Simulation summary

NiAsSe [P213], neutral Ni-on-As antisite, 24-atom cell, from the pure elements by DFT-r2SCAN (remark: doubtful: it includes the strain energy of another functional's geometry) -> formation energy E_f 1.6 eV